Calculated properties

According to r2SCAN+U, A-site-ordered perovskite YCu3Cr4O12 has a transport spin polarization for the optimal current direction of 0.0 %, a maximum altermagnetic splitting ΔE_max of 0.00 eV, an average AM spin splitting of 0.000 eV and an E(lowest non-altermagnetic order) − E(lowest altermagnetic order) of -38.4 meV per magnetic atom.
At the r2SCAN level, Sr2TiRuO6 (#127) shows a transport spin polarization for the optimal current direction of 0.0 %, a maximum altermagnetic splitting ΔE_max of 0.00 eV, an average AM spin splitting of 0.000 eV and an E(lowest non-altermagnetic order) − E(lowest altermagnetic order) of -222.8 meV per magnetic atom.
According to r2SCAN+U, wurtzite CoO has a transport spin polarization for the optimal current direction of 0.0 %, a maximum altermagnetic splitting ΔE_max of 0.00 eV, an average AM spin splitting of 0.000 eV and an E(lowest non-altermagnetic order) − E(lowest altermagnetic order) of -34.1 meV per magnetic atom.
At the r2SCAN level, Li2OsO4 (#109) shows a transport spin polarization for the optimal current direction of 0.0 %, a maximum altermagnetic splitting ΔE_max of 0.00 eV and an average AM spin splitting of 0.000 eV.
At the r2SCAN+U level, Ca2CrSbO6 (#14) shows a transport spin polarization for the optimal current direction of 0.0 %, a maximum altermagnetic splitting ΔE_max of 0.00 eV, an average AM spin splitting of 0.000 eV and an E(lowest non-altermagnetic order) − E(lowest altermagnetic order) of -4.1 meV per magnetic atom.
At the r2SCAN level, Mn3VPN5 (#4) shows a transport spin polarization for the optimal current direction of 0.0 %, a maximum altermagnetic splitting ΔE_max of 0.00 eV, an average AM spin splitting of 0.000 eV and an E(lowest non-altermagnetic order) − E(lowest altermagnetic order) of -31.0 meV per magnetic atom.
At the r2SCAN+U level, AgVF4 (P21/c) shows a transport spin polarization for the optimal current direction of 0.0 %, a maximum altermagnetic splitting ΔE_max of 0.00 eV, an average AM spin splitting of 0.000 eV and an E(lowest non-altermagnetic order) − E(lowest altermagnetic order) of -6.6 meV per magnetic atom.
At the r2SCAN+U level, MgFeO2 (C2/c) shows a transport spin polarization for the optimal current direction of 0.0 %, a maximum altermagnetic splitting ΔE_max of 0.00 eV, an average AM spin splitting of 0.000 eV and an E(lowest non-altermagnetic order) − E(lowest altermagnetic order) of -5.4 meV per magnetic atom.